DFT results

compound & functional & remark & result \\
\hline
P63/mmc Nb2AlC(0001) on I-42m Cu2ZnGeSe4(101) & r2SCAN+rVV10 with HSE06 band edges & this method failed a lab check: a barrier's change between two metals on one substrate & n-type SBH -0.120 eV; p-type SBH 0.915 eV \\
Fe (110)/NaCl (001) & r2SCAN+rVV10 with HSE06 band edges & - & n-type SBH 2.40 eV \\
ZrGe$_{2}$/InGaP$_{2}$ (001) Schottky junction & r2SCAN with HSE06 band edges & this method failed a lab check: a barrier's change between two contacts on one III–V crystal; this method failed a lab check: a barrier's change between two nitrides or other such compounds on Si or Ge & n-type SBH 0.738 eV; p-type SBH 0.996 eV \\
CoPt (100) (P4/mmm) deposited on Sc$_{2}$Si$_{2}$O$_{7}$ (110) (C2/m) & r2SCAN+rVV10 with HSE06 band edges & this method failed a lab check: a barrier's change between two metals on one substrate & n-type SBH 1.76 eV; p-type SBH 4.63 eV \\
Pt (110) (Fm$\bar{3}$m) deposited on BaSiN$_{2}$ (010) (Cmce) & r2SCAN+rVV10 with HSE06 band edges & this method failed a lab check: a barrier's change between two metals on one substrate & n-type SBH 3.70 eV; p-type SBH 0.433 eV \\
CuAu$_{3}$ (111) (Pm$\bar{3}$m) deposited on GaAsO$_{4}$ (0001) (P3$_{1}$21) & r2SCAN+rVV10 with HSE06 band edges & this method failed a lab check: a barrier's change between two metals on one substrate & n-type SBH 1.40 eV; p-type SBH 3.91 eV \\
Zn/InGaP$_{2}$ (001) Schottky junction & r2SCAN with HSE06 band edges & this method failed a lab check: a barrier's change between two contacts on one III–V crystal; this method failed a lab check: a barrier's change between two nitrides or other such compounds on Si or Ge & n-type SBH 0.891 eV; p-type SBH 0.843 eV \\
Ca5Si3 on Ge(001) & r2SCAN with HSE06 band edges & - & n-type SBH 0.266 eV; p-type SBH 0.386 eV \\
Au (111) (Fm$\bar{3}$m) deposited on Th$_{3}$P$_{4}$ (110) (I$\bar{4}$3d), lattice match 2 & r2SCAN+rVV10 with HSE06 band edges & this method failed a lab check: a barrier's change between two metals on one substrate & n-type SBH -0.143 eV; p-type SBH 0.689 eV \\
Nb$_{2}$B$_{3}$ (010) (Cmcm) deposited on La$_{2}$SiO$_{5}$ (010) (P2$_{1}$/c), lattice match 2 & r2SCAN+rVV10 with HSE06 band edges & this method failed a lab check: a barrier's change between two metals on one substrate & n-type SBH 1.47 eV; p-type SBH 4.77 eV \\
P4/mmm NbRu(111) on Pm-3m BaZrO3(100), fit 2 & r2SCAN+rVV10 with HSE06 band edges & this method failed a lab check: a barrier's change between two metals on one substrate & n-type SBH 1.09 eV; p-type SBH 3.59 eV \\
I4/m Hf5Te4(100) on Pnma Ca2SiO4(010) & r2SCAN+rVV10 with HSE06 band edges & this method failed a lab check: a barrier's change between two metals on one substrate & n-type SBH 1.23 eV; p-type SBH 4.70 eV \\
Pd$_{3}$Sn (111) (Pm$\bar{3}$m) deposited on SrMg$_{2}$Bi$_{2}$ (0001) (P$\bar{3}$m1) & r2SCAN+rVV10 with HSE06 band edges & this method failed a lab check: a barrier's change between two metals on one substrate & n-type SBH 0.520 eV \\
P63/mcm Zr5Al3C(0001) on F-43m GaAs(111)B, fit 2 & r2SCAN+rVV10 with HSE06 band edges & this method failed a lab check: a barrier's change between two metals on one substrate & n-type SBH 0.772 eV; p-type SBH 0.533 eV \\
Fm-3m Ag(100) on Fm-3m Rb2SnCl6(111), fit 4 & r2SCAN+rVV10 with HSE06 band edges & this method failed a lab check: a barrier's change between two metals on one substrate & n-type SBH 0.322 eV; p-type SBH 3.45 eV \\
Pnma IrGe(001) on I4/mmm KAgO(110), fit 2 & r2SCAN+rVV10 with HSE06 band edges & this method failed a lab check: a barrier's change between two metals on one substrate & n-type SBH 0.554 eV; p-type SBH 2.41 eV \\